First-principles data

DFT-HSE06 run on Ca4CuGa [I422], neutral Ga vacancy, 24-atom cell, from the pure elements (remark: doubtful: it includes the strain energy of another functional's geometry) finished: energy of formation = 0.97 eV
DFT (LDA) run on GaIn₇Se₇S [#6], neutral Se vacancy (site 2 of 7), 32-atom cell, μi = μi(pure element) (remark: doubtful: it includes the strain energy of another functional's geometry) finished: energy of formation = 2.48 eV
DFT-PBEsol run on MoW₂N₃ [#187], neutral W-on-Mo antisite defect, 24-atom cell, μi = μi(pure element) finished: energy of formation = 0.49 eV
r2SCAN+D3(BJ) run on AlGa₇P₈ [#8], neutral Li in an interstitial position, 32-atom cell, μi = μi(pure element) finished: energy of formation = 0.47 eV
r2SCAN+rVV10 run on AlGaBN₃ [#9], neutral Al-on-B antisite defect, 36-atom cell, μi = μi(pure element) (remark: doubtful: it includes the strain energy of another functional's geometry) finished: energy of formation = -0.86 eV
PET-OMat-S (machine-learned potential) run on Mo₃NbAs₆ [#8], neutral Mo vacancy (next to 6 As, 3 Mo and 2 Nb), 30-atom cell, μi = μi(pure element) finished: energy of formation = 2.26 eV
SOGGA run on Nb₅SiAs₂ [#15], neutral H in an interstitial position, 32-atom cell, μi = μi(pure element) (remark: doubtful: it includes the strain energy of another functional's geometry) finished: energy of formation = -0.14 eV
DFT-r2SCAN run on Hf2Zr3Sb3 [P63/mcm], neutral Zr vacancy, 32-atom cell, from the pure elements finished: energy of formation = 1.01 eV
DFT-r2SCAN run on YMnPt6 [P4/mmm], neutral Mn vacancy, 32-atom cell, from the pure elements (remark: doubtful: it includes the strain energy of another functional's geometry) finished: energy of formation = 2.53 eV
DFT-r2SCAN run on RhRb₂F₆ [#164], neutral Rb vacancy, 27-atom cell, μi = μi(pure element) finished: energy of formation = 5.73 eV
DFT-r2SCAN run on NiPdScMg [#216], neutral Pd-on-Sc antisite defect, 32-atom cell, μi = μi(pure element) finished: energy of formation = 0.99 eV
DFT-r2SCAN run on In₈As₇Sb [#115], neutral As-on-In antisite defect (next to 3 As and 1 Sb), 32-atom cell, μi = μi(pure element) finished: energy of formation = 1.89 eV
DFT-PBEsol run on Pd₂BaGeAs [#139], neutral Ge-on-As antisite defect, 30-atom cell, μi = μi(pure element) finished: energy of formation = 0.43 eV
MS-B86bl run on Al₆Ni₅Pt [#47], neutral Ni vacancy (site 3 of 3), 24-atom cell, μi = μi(pure element) (remark: doubtful: it includes the strain energy of another functional's geometry) finished: energy of formation = 1.13 eV
GAM run on FeNb₂B₂ [#127], neutral native B interstitial, 30-atom cell, μi = μi(pure element) (remark: doubtful: it includes the strain energy of another functional's geometry) finished: energy of formation = 1.49 eV
DFT-r2SCAN run on ZnBe₂Te₃ [#9], neutral Be-on-Zn antisite defect, 36-atom cell, μi = μi(pure element) finished: energy of formation = 0.24 eV
DFT-PBEsol run on Al₅CuHf [#123], neutral Hf vacancy, 28-atom cell, μi = μi(pure element) finished: energy of formation = 1.38 eV
DFT-PBEsol run on In₂Zn₂S₅, neutral Zn vacancy (site 1 of 2) in a sheet, 36-atom cell, μi = μi(pure element) (remark: doubtful: the cell, or its vacuum, may be too small for this result) finished: energy of formation = 2.31 eV
DFT-r2SCAN run on IrGeP [#31], neutral Ge-on-P antisite defect, 24-atom cell, μi = μi(pure element) finished: energy of formation = 1.21 eV
DFT-r2SCAN run on Ag3Cu2Al [P3m1], neutral Cu vacancy (site 1 of 2), 24-atom cell, from the pure elements (remark: doubtful) finished: energy of formation = 0.89 eV
SevenNet-0 (machine-learned potential) run on In2BNP2 [P3m1], neutral N-on-P antisite (4-fold site), 24-atom cell, from the pure elements finished: energy of formation = 0.07 eV
LAK run on Al₅Rh₂Hf [#139], neutral native Al interstitial, 40-atom cell, μi = μi(pure element) (remark: doubtful: it includes the strain energy of another functional's geometry) finished: energy of formation = 1.41 eV
DFT-PBEsol run on Al₂Ga₅As₇ [#44], neutral As-on-Ga antisite defect (site 3 of 3), 28-atom cell, μi = μi(pure element) finished: energy of formation = 1.92 eV
AM05 run on GaPdF₆ [#2], neutral F vacancy (site 3 of 3), 32-atom cell, μi = μi(pure element) (remark: doubtful: it includes the strain energy of another functional's geometry) finished: energy of formation = 2.18 eV